Computed values

| crystal | system | measured | functional | remark | result |
|---|---|---|---|---|---|
| Y(0001)/diamond-structured C(110) interface | - | - | r2SCAN+rVV10 | this method failed its lab check | work of interfacial separation per unit area 4.77 J m⁻²; effective work of adhesion min(W_sep, 2γ_metal) 2.42 J m⁻²; wetting angle 0 deg |
| Ga_Si at the SiO2/Si(001) interface, interface model with a dimer | 1.69·10¹⁴ at./cm² | - | r2SCAN | a nearly equal site gives another shift; includes band bending; an idealized interface; this method failed its lab check | electron potential energy step due to the dopant, SiO2 side minus Si side 0.43 eV |
| GaN channel with an amorphous Hf0.6La0.4O1.8 dielectric | - | - | r2SCAN with hybrid band edges | a learned potential made the glass; this method failed a lab check: barrier for electrons | ΔEc (Hf0.6La0.4O1.8 relative to GaN) 1.727 eV |
| Imma BaPbO3(121) on P42/nmc ZrO2(100) | - | - | r2SCAN+rVV10 with HSE06 band edges | - | ΔEv (BaPbO3 relative to ZrO2) 0.35 eV; ΔEc (BaPbO3 relative to ZrO2) -4.82 eV |
| H-terminated diamond(111) with a ScB12 overlayer | - | - | r2SCAN with HSE06 band edges | this method failed its lab check | barrier height ΦBn 4.81 eV; barrier height ΦBp 0.49 eV |
| β-AlGaO3/β-Al1.25In0.25Ga0.5O3 grown on β-AlGaO3(001) | - | - | a dielectric-dependent hybrid+SOC | - | ΔEc (β-Al1.25In0.25Ga0.5O3 relative to β-AlGaO3) -0.307 eV; calculated energy gap of β-AlGaO3 6.349 eV; calculated energy gap of β-Al1.25In0.25Ga0.5O3 6.066 eV |
| GaSb/InAs on GaSb(110) | - | the interface of GaSb with InAs: conduction band offset = 0.92 eV (in size), valence band offset = 0.51 eV (GaSb's edge is the higher) | HSE06+SOC | - | ΔEc (InAs relative to GaSb) -0.931 eV; ΔEv (GaSb relative to InAs) 0.591 eV; calculated energy gap of GaSb 0.593 eV; calculated energy gap of InAs 0.253 eV |
| amorphous Zr0.9Dy0.1O1.95 on 4H-SiC | - | - | dielectric-dependent PBE0 | a learned potential made the glass; 4f levels left out | calculated band-gap energy of the gate insulator 5.498 eV |
| Si(110) with a Hf2Si overlayer, with interfacial Sb | - | - | r2SCAN | - | interfacial energy per unit area (γ_int) 1.10 J m⁻² |
| amorphous SiO2/largely crystalline HfO2 with an oxide layer of Sc | - | - | r2SCAN with HSE06's opening | a learned potential made the glass | calculated slab band gap 5.103 eV |
| orthorhombic BaCl2(101) covered by hexagonal Zr(10-11) | - | - | r2SCAN+rVV10 | - | shortest interatomic distance across the interface 2.73 Å; interfacial dipole energy 1.02 eV |
| B1 MgO(100) contacted by body-centered cubic Na(100) | - | - | r2SCAN+rVV10 with HSE06 band edges | this method failed a lab check: a barrier's change between two metals on one substrate | barrier height ΦBn 2.22 eV; barrier height ΦBp 4.47 eV |
| cubic ZnS(100) covered by t-ZrO2(100) | - | - | r2SCAN+rVV10 | - | interface separation energy 1.09 J m⁻²; shortest interatomic distance across the interface 1.94 Å; interfacial dipole energy -1.18 eV |
| tetragonal MnIr(110) covered by rhombohedral LiPb(11-20) | - | - | r2SCAN+rVV10 | - | interface separation energy 2.58 J m⁻²; shortest interatomic distance across the interface 2.67 Å; work function difference (LiPb minus MnIr) -1.03 eV |
| orthorhombic LaYO3(001) on top of t-HfO2(100) | - | - | r2SCAN+rVV10 with HSE06 band edges | - | ΔEv (LaYO3 relative to HfO2) -0.05 eV; ΔEc (LaYO3 relative to HfO2) 0.00 eV |
| CdS0.6875Te0.3125/ZnS0.0625Te0.9375 grown on ZnTe(001) | - | - | HSE06+SOC | - | ΔEc (ZnS0.0625Te0.9375 relative to CdS0.6875Te0.3125) 1.092 eV; ΔEv (CdS0.6875Te0.3125 relative to ZnS0.0625Te0.9375) -0.509 eV; calculated energy gap of CdS0.6875Te0.3125 1.304 eV; calculated energy gap of ZnS0.0625Te0.9375 1.888 eV |
| interfacial F interstitial in C54-TiSi2(010) on Si(001) | 1.35·10¹⁴ at./cm² | - | r2SCAN | another sort of site lies lower; an idealized interface; this method failed its lab check | n-type SBH 0.19 eV; SBH for holes 0.59 eV |
| tetragonal Ba2OTe(001) covered by 3C-Ag(111) | - | - | r2SCAN+rVV10 | - | shortest interatomic distance across the interface 3.03 Å; interfacial dipole energy 1.85 eV |
| tetragonal Fe2B(001) covered by cubic HoTl(100) | - | - | r2SCAN+rVV10 | - | interface separation energy 4.69 J m⁻²; shortest interatomic distance across the interface 2.70 Å; work function difference (HoTl minus Fe2B) -2.08 eV |
| F-43m BP(111)B on P63/mmc MoSe2(0001) | - | - | r2SCAN+rVV10 | - | interface separation energy 0.45 J m⁻²; shortest interatomic distance across the interface 3.39 Å; interfacial dipole energy 0.50 eV |
| TcZr deposited on amorphous HfO2 | - | - | r2SCAN with HSE06 band edges | a learned potential made the glass; doubtful | barrier height ΦBp 4.263 eV |
| crystalline HfTiC2 deposited on amorphous ZrO2 | - | - | r2SCAN | a learned potential made the glass; this method failed its lab check | effective work function (EWF) 4.539 eV |
| Ibam Na3AgO2(110) on I41/amd Mg2NF(001) | - | - | r2SCAN+rVV10 | - | interface separation energy 0.95 J m⁻²; shortest interatomic distance across the interface 1.92 Å; interfacial dipole energy -0.99 eV |
| orthorhombic ZnGeN2(010) covered by tetragonal ZnSiAs2(100) | - | - | r2SCAN+rVV10 | - | interface separation energy 1.16 J m⁻²; shortest interatomic distance across the interface 1.90 Å; interfacial dipole energy 0.28 eV |
| P21/c NdPO4(011) on Immm CsS(011) | - | - | r2SCAN+rVV10 | - | interface separation energy 0.53 J m⁻²; shortest interatomic distance across the interface 2.90 Å; interfacial dipole energy 1.19 eV |
| InAlP2(001) with an Er overlayer | - | - | r2SCAN with HSE06 band edges | this method failed a lab check: a barrier's change between two contacts on one III–V crystal; this method failed a lab check: a barrier's change between two nitrides or other such compounds on Si or Ge; 4f levels left out | barrier height ΦBn 0.66 eV; barrier height ΦBp 1.57 eV |
| P-6m2 WC(10-10) on F-43m InSb(100) | - | - | r2SCAN+rVV10 with HSE06 band edges | this method failed a lab check: a barrier's change between two metals on one substrate | barrier height ΦBn -0.06 eV; barrier height ΦBp 0.14 eV |
| cubic Y3Al5O12(100) covered by cubic Nb3Pt(100) | - | - | r2SCAN+rVV10 | - | shortest interatomic distance across the interface 2.00 Å; interfacial dipole energy 1.15 eV |
| Si channel with an amorphous Si0.8Al0.2O1.9 dielectric | - | - | r2SCAN | a learned potential made the glass; this method failed its lab check | density ρ of the insulating film 2.261 g/cc; electronic contribution to the insulator's dielectric constant 2.173 |
| In(101)/anatase-structured TiO2(001) interface | - | - | r2SCAN+rVV10 | this method failed a lab check: a work of adhesion's change between two substrates | work of interfacial separation per unit area 0.67 J m⁻²; effective work of adhesion min(W_sep, 2γ_metal) 0.67 J m⁻²; wetting angle 72 deg |
| PbI2/ZrSe3 heterobilayer | - | - | r2SCAN+rVV10 | - | areal binding energy 11.41 meV Å⁻²; interlayer distance d 3.654 Å; interface dipole potential step -0.019 eV |
| Pm-3m LaPb3(100) on Pnma Sb2S3(100) | - | - | r2SCAN+rVV10 | this method failed a lab check: work of separation | interface separation energy 1.12 J m⁻² |